Calculated properties

When a neutral Sc vacancy (site 1 of 2) in cubic scandium oxide (40-atom cell) is calculated with r2SCAN meta-GGA, the net spin magnetic moment per cell is 3 μB and the max. atomic spin moment ms is 0.669 μB.

We ran r2SCAN+D3(BJ) on S substituting for As (site 5 of 6) in Ga2AlAs3 (space group Cm) (8.33% S) (remark: doubtful) and found that its net spin magnetic moment per cell is 0.000 μB and its max. atomic spin moment ms is 0.000 μB.

When Bi at the Pt position (site 2 of 2) in trigonal SnPtS2Se2 (space group No. 156) (25% Bi) is calculated with r2SCAN meta-GGA (remark: doubtful), the net spin magnetic moment per cell is 0.262 μB and the max. atomic spin moment ms is 0.075 μB.

When As at the Se position (next to 2 Pt and 1 V) in monoclinic VPtSe2Te2 (space group No. 6) (1 in 8) is calculated with HSE06 hybrid DFT, the net spin magnetic moment per cell is 4.377 μB and the max. atomic spin moment ms is 1.480 μB.

When O at the N position (next to 2 Al and 2 Ga) in orthorhombic AlGa2N3 (aluminum gallium nitride) (space group No. 36) (16.7% O) is calculated with PW91 (remark: doubtful: the moment doesn't fit the electron count, so bands are partly filled on this k-mesh), the net spin magnetic moment per cell is 0.514 μB and the max. atomic spin moment ms is 0.057 μB.

When Cd at the In position in rhombohedral InAlS3 (indium aluminum sulfide) (space group No. 148) (12.5% Cd) is calculated with HSE06+D3(BJ) (remark: doubtful), the net spin magnetic moment per cell is 1 μB.

When N at the O position (site 3 of 3) in orthorhombic KLaTi2O6 (potassium lanthanum titanium oxide) (space group No. 38) (1 in 18) is calculated with DFT (PBE), the net spin magnetic moment per cell is 1 μB.

When Mo at the vanadium position in monoclinic calcium metavanadate (space group No. 12) (16.7% Mo) is calculated with DFT (PBE), the net spin magnetic moment per cell is 1 μB and the max. atomic spin moment ms is 0.372 μB.

We ran r2SCAN meta-GGA on a neutral Pb-on-S antisite (next to 3 Pb) in monoclinic ordered Pb3ZnS1.5Se2.5 (space group No. 6) (32-atom cell) and found that its net spin magnetic moment per cell is 2.001 μB and its max. atomic spin moment ms is 0.361 μB.

When a neutral vanadium vacancy in tetragonal Cs2SrV4O12 (cesium strontium vanadium oxide) (space group No. 123) (38-atom cell) is calculated with DFT (PBE), the net spin magnetic moment per cell is 1 μB and the max. atomic spin moment ms is 0.555 μB.

We ran DFT (PBE) on a neutral In vacancy (site 2 of 5) in trigonal In5GaN6 (indium gallium nitride) (space group No. 156) (36-atom cell) and found that its net spin magnetic moment per cell is 3 μB and its max. atomic spin moment ms is 0.485 μB.

We ran LAK on Fe at the Si position (site 4 of 4) in trigonal TiSiC2 (space group No. 156) (1 in 12) and found that its net spin magnetic moment per cell is 4 μB and its max. atomic spin moment ms is 3.241 μB.

We ran DFT-LDA on F at the O position (site 5 of 5) in monoclinic Y2GeSiO7 (space group No. 8) (1 in 21) and found that its net spin magnetic moment per cell is 1 μB and its max. atomic spin moment ms is 0.521 μB.

When Co at the Cu position in cuprite (cuprous oxide) (1 in 16) is calculated with AM05, the net spin magnetic moment per cell is 2 μB and the max. atomic spin moment ms is 1.760 μB.

When a neutral Na vacancy in alpha-NaFeO2-type NaInO2 (space group R-3m) (under +2.4% of biaxial strain in the (0001) plane (on the ordered crystal's own axes), 28-atom cell) is calculated with PBE+D4, the net spin magnetic moment per cell is 1 μB and the max. atomic spin moment ms is 0.143 μB.

We ran r2SCAN meta-GGA on C at the N position (site 2 of 4) in alpha-silicon nitride (1 in 16) (remark: doubtful: the moment doesn't fit the electron count, so bands are partly filled on this k-mesh) and found that its net spin magnetic moment per cell is 0.501 μB and its max. atomic spin moment ms is 0.208 μB.

When a neutral Mg-on-Ti antisite in rhombohedral Mg2TiGeO6 (space group No. 146) (40-atom cell) is calculated with DFT-LDA, the net spin magnetic moment per cell is 2 μB and the max. atomic spin moment ms is 0.222 μB.

We ran TASK on Bi at the Sn position (site 2 of 2) in orthorhombic ordered Sn0.5Ge0.25Si0.25O2 (space group No. 35) (1 in 4) (remark: doubtful: the moment doesn't fit the electron count, so bands are partly filled on this k-mesh) and found that its net spin magnetic moment per cell is 0.500 μB and its max. atomic spin moment ms is 0.115 μB.

When Te at the P position (site 1 of 2) in trigonal Al3AsP2 (space group No. 156) (1 in 18) is calculated with PBEsol+D3 (remark: doubtful), the net spin magnetic moment per cell is 0.037 μB and the max. atomic spin moment ms is 0.001 μB.

We ran DFT (PBE) on a neutral O vacancy (next to 1 Ga) in InGaCuO4 (space group R3m) (28-atom cell) and found that its net spin magnetic moment per cell is 1.405 μB and its max. atomic spin moment ms is 0.416 μB.

We ran r2SCAN meta-GGA on C at the N position (site 3 of 4) in monoclinic ordered Y3In0.5Al0.5N4 (space group No. 12) (6.25% C) and found that its net spin magnetic moment per cell is 1 μB and its max. atomic spin moment ms is 0.403 μB.

When C substituting for N (site 3 of 8) in GeSi2N4 (space group Pm) (12.5% C) is calculated with DFT-LDA, the net spin magnetic moment per cell is 0.972 μB and the max. atomic spin moment ms is 0.356 μB.

When neutral interstitial Cs in hexagonal cesium nickel chloride (space group No. 194) (30-atom cell) is calculated with r2SCAN meta-GGA, the net spin magnetic moment per cell is 11 μB and the max. atomic spin moment ms is 1.589 μB.

When a neutral Cl vacancy (3-fold site) in trigonal Cs2NaCl3 (cesium sodium chloride) (space group No. 164) (24-atom cell) is calculated with DFT-LDA (remark: doubtful: the moment doesn't fit the electron count, so bands are partly filled on this k-mesh), the net spin magnetic moment per cell is 0.888 μB and the max. atomic spin moment ms is 0.015 μB.

We ran DFT-LDA on Ge at the Al position in rhombohedral scandium aluminate (space group No. 161) (1 in 8) and found that its net spin magnetic moment per cell is 0.999 μB and its max. atomic spin moment ms is 0.310 μB.

We ran r2SCAN+rVV10 on Fe at the Sn position (site 2 of 3) in orthorhombic HfSn3O8 (hafnium tin oxide) (space group No. 47) (1 in 6) (remark: doubtful: the moment doesn't fit the electron count, so bands are partly filled on this k-mesh) and found that its net spin magnetic moment per cell is 2.667 μB and its max. atomic spin moment ms is 2.532 μB.

When a neutral Ga-on-As antisite in CuAu-ordered Ga0.5Al0.5As (space group No. 115) (32-atom cell) is calculated with DFT (PBE) (remark: doubtful: the moment doesn't fit the electron count, so bands are partly filled on this k-mesh), the net spin magnetic moment per cell is 0.884 μB and the max. atomic spin moment ms is 0.149 μB.

When Se at the Cl position in cubic Rb2MoAgCl6 (rubidium molybdenum silver chloride) (space group No. 225) (1 in 18) is calculated with DFT (PBE), the net spin magnetic moment per cell is 8 μB and the max. atomic spin moment ms is 2.853 μB.

When Bi at the Sn position in orthorhombic ordered Sn0.25Si0.75O2 (space group No. 71) (1 in 4) is calculated with r2SCAN+D3(BJ), the net spin magnetic moment per cell is 1 μB and the max. atomic spin moment ms is 0.154 μB.

We ran DFT (PBEsol) on a neutral Ga vacancy in rhombohedral ordered In0.5Ga0.5P0.5Sb0.5 (space group No. 160) (under -0.75% of biaxial strain in the (0001) plane (on the ordered crystal's own axes), 28-atom cell) (remark: doubtful) and found that its net spin magnetic moment per cell is 0.187 μB and its max. atomic spin moment ms is 0.020 μB.

We ran DFT (PBEsol) on Nb substituting for W in K2WO4 (space group P-1) (1 in 4) and found that its net spin magnetic moment per cell is 1 μB and its max. atomic spin moment ms is 0.223 μB.

When Ge at the Tl position in antiperovskite Y3TlC (space group No. 221) (1 in 8) is calculated with DFT (PBEsol) (remark: doubtful), the net spin magnetic moment per cell is 0.422 μB and the max. atomic spin moment ms is 0.018 μB.